{"formula": "CoTi", "sg": "Pm-3m, #221", "case": "(001)-plane biaxial strain: -4.5%", "xc": "LDA", "remark": "doubtful", "volume per atom [Å^3/atom]": 12}
{"formula": "cubic SnSrO3", "sg": "Pm-3m, #221", "xc": "LDA", "remark": "doubtful: it includes the strain energy of another functional's geometry", "ΔE (vs. Pnma phase) [meV per atom]": 52.85}
{"formula": "Ti3ZrSi4", "sg": "Pm, #6", "xc": "PBE", "a-axis length [angstrom]": 5.100, "b-axis length [angstrom]": 3.689, "length of lattice vector c [angstrom]": 6.673, "density ρ [g/cm³]": 4.592, "average nearest-neighbor distance ⟨dNN⟩ [angstrom]": 2.520, "lattice angle β of the conventional cell [degrees]": 90.60}
{"formula": "In2Sc5N7", "sg": "R-3m, #166", "case": "(0001)-plane biaxial strain: +2.25%", "xc": "PBE", "remark": "doubtful", "strain-induced change in total energy [meV per atom]": 15.47}
{"formula": "Zn2CdTe3", "sg": "P63mc, #186", "xc": "PET-OMat-S (machine-learned potential)", "isotropic shear modulus μ (Hill approximation) [GPa]": 17.97, "Hill Young's modulus EH [GPa]": 46.73, "single-crystal elastic constant C11 [GPa]": 62.85, "single-crystal elastic constant C12 [GPa]": 29.59, "single-crystal elastic constant C13 [GPa]": 22.36, "single-crystal elastic constant C33 [GPa]": 77.19}
{"formula": "ReO3-type WO3", "xc": "vdW-DF-C09", "min. optical phonon freq. at Γ (imag. as negative) [cm-1]": -249.2}
{"formula": "Ga4C", "sg": "R-3m, #166", "case": "(0001)-plane biaxial strain: -0.5%", "xc": "MACE-MPA-0 (machine-learned potential)", "strain-induced change in total energy [meV per atom]": 0.186, "average in-plane stress (σxx + σyy)/2 (tensile > 0) [GPa]": -0.304}
{"formula": "Mo3WS8", "sg": "Imm2, #44", "case": "-3% [001] uniaxial strain", "xc": "PET-OMat-S+D3(BJ) (machine-learned potential)", "strain-induced change in total energy [meV per atom]": 10.42, "uniaxial tensile stress (negative in compression) [GPa]": -6.442}
{"formula": "Ru2CoPd", "sg": "P4/mmm", "xc": "PET-OMat-S (machine-learned potential)", "volume per atom [Å^3/atom]": 13}
{"formula": "Hg5ZnS5Se", "sg": "P2", "xc": "LDA", "volume per atom [Å^3/atom]": 24}
{"formula": "Co2Fe", "sg": "P-6m2, #187", "xc": "EAM (force field)", "volume per atom [Å^3/atom]": 11}
{"formula": "NbTa2N3", "sg": "R32, #155", "case": "(10-10)-plane biaxial strain: +1.6%", "xc": "PBEsol", "strain-induced change in total energy [meV per atom]": 12.94, "average in-plane stress (σxx + σyy)/2 (tensile > 0) [GPa]": 11.98}
{"formula": "TiHfN", "sg": "Cmmm, #65", "case": "(001)-plane biaxial strain: +3%", "xc": "PBEsol", "longest center-to-vertex distance in the Hf coordination polyhedron [angstrom]": 2.262, "out-of-plane strain normal to (001) [%]": -1.354}
{"formula": "AlB3N4", "sg": "Imm2, #44", "xc": "PET-MAD-S 1.6 (machine-learned potential)", "remark": "doubtful: it includes the strain energy of another functional's geometry", "formation enthalpy [eV atom⁻¹]": -1.0}
{"formula": "HfSiC2", "sg": "P63mc, #186", "case": "(0001)-plane biaxial strain: -1.6%", "xc": "PBEsol", "volume per atom [Å^3/atom]": 13}
{"formula": "orthorhombic Ti2La2O7", "sg": "Cmc21, #36", "case": "(001)-plane biaxial strain: +1%", "xc": "r²SCAN", "a-axis length [angstrom]": 3.953, "b-axis length [angstrom]": 25.86, "length of lattice vector c [angstrom]": 5.518, "density ρ [g/cm³]": 5.719, "average nearest-neighbor distance ⟨dNN⟩ [angstrom]": 1.984, "minimum first-shell distance around Ti [angstrom]": 1.790, "observed": "unstrained Ti2La2O7 (P21): density 5.6 g/cm³"}